| Formula | Symmetry | Method | Remark | Result |
|---|---|---|---|---|
| tetragonal Ba$_4$Zr$_2$SnPbO$_{12}$ | #139 | DFT-PBEsol | doubtful | hole mass (harmonic mean over directions) 1.285 m_e |
| triclinic TaNbO$_5$ | #2 | DFT-PBEsol | doubtful | hole mass (harmonic mean over directions) 4.120 m_e |
| Cd2Zn8TeS5Se4 | Pm | DFT (LDA) | - | hole mass (harmonic mean over directions) 0.315 m_e; energy of mixing from CdZn4S3Se2 and CdZn4Te3Se2 in the Cm structure 1.558 meV/atom |